{"formula": "3C-SiC", "sg": "F-43m", "case": "Cu on Si's site, 3C polytype, charge -2, spin 1/2, about C1 symmetry, nucleus: Cu with 4 C at 2.01 to 2.04 Å, part of the defect and with the most spin", "xc": "DD-PBE0 on HSE06 geometries", "remark": "not checked against measurements", "nuclear quadrupole coupling constant e²qQ/h of ⁶³Cu [MHz]": 40.8}